Simulation summary

| Crystal | Symmetry | System | Theory | Remark | Formation energy from the elements [eV atom⁻¹] | measured |
|---|---|---|---|---|---|---|
| MgZnSi2O6 | Cm, monoclinic | - | DFT-r2SCAN | - | -2.49 | - |
| magnesium bismuth chloride (Mg2BiCl) | R3m, rhombohedral | - | PBE+D3(BJ) | - | -0.63 | - |
| aluminum scandium nitride (AlScN2) | C2/m, monoclinic | - | DFT-PBEsol | - | -1.65 | - |
| Nb5CN4 | P-6m2 | - | DFT-PBE | doubtful: it includes the strain energy of another functional's geometry | -0.99 | - |
| sodium tantalum niobium oxide (Na2TaNbO6) | Pm, monoclinic | - | DFT (LDA) | doubtful: it includes the strain energy of another functional's geometry | -2.97 | - |
| SiC | P6_3/mmc, hexagonal | - | PET-OMat-S (machine-learned potential) | - | 0.52 | SiC (phase not stated): formation enthalpy = -15 kcal/mol, or -0.325 eV/atom (298 K) |
| magnesium titanium oxide (Mg3Ti2O7) | Cmc2_1, orthorhombic | - | revPBE | doubtful: it includes the strain energy of another functional's geometry | -2.66 | - |
| SiCu3 | Pm-3m, cubic | - | DFT (LDA) | - | -0.10 | SiCu3 (phase not stated): formation enthalpy = -13.6 kJ/mol |
| titanium vanadium nitride (TiVN2) | R-3m, rhombohedral | - | DFT-PBEsol | - | -1.58 | - |
| cesium lithium indium chloride (Cs2LiInCl6) | P4/mmm, tetragonal | - | MACE-MPA-0 (machine-learned potential) | doubtful: it relaxed to a cell whose proportions differ from the given one's by over 8% | -1.70 | - |
| Hf2ZrSi2N5 | I4/mmm, tetragonal | - | DFT-PBE | - | -0.84 | - |
| Cu2NF | P-4m2 | - | revPBE | - | -0.14 | - |
| hafnium tantalum carbide (Hf6TaC7) | C2/m, monoclinic | - | PET-OMat-S (machine-learned potential) | - | -0.98 | - |
| InAlPAs | P3m1 | - | PBE+D3 | doubtful: it includes the strain energy of another functional's geometry | -0.35 | - |
| Y4CdAs4S | R3m, rhombohedral | - | DFT-PBE | - | -0.95 | - |
| BaNa2S2 | P-3m1 | - | PET-OMAD-S+D3(BJ) (machine-learned potential) | - | -1.61 | - |
| intermetallic ScRuGa2 | Fm-3m, cubic | - | DFT-PBEsol | - | -0.57 | - |
| molybdenum selenide (MoSe2) | - | 2D slab | PET-MAD-S 1.6 (machine-learned potential) | - | -0.62 | - |
| Se3Cl2 | P2_1/c, monoclinic | - | PBE+D3(BJ) | - | -0.23 | - |
| VMo3N4 | P-3m1 | - | PET-OMat-S (machine-learned potential) | - | -0.66 | - |
| ZnInGaO4 | Imma | - | DFT-PBE | - | -1.61 | - |
| molybdenum rhenium telluride (MoReTe4) | P-6m2, hexagonal | - | rev-vdW-DF2 | - | -0.01 | - |
| B5AlSb6 | P3m1 | - | DFT-PBEsol | - | 0.38 | - |
| zirconium niobium silicide (ZrNbSi2) | P2_1/m, monoclinic | - | BLYP | doubtful: it includes the strain energy of another functional's geometry | -0.45 | - |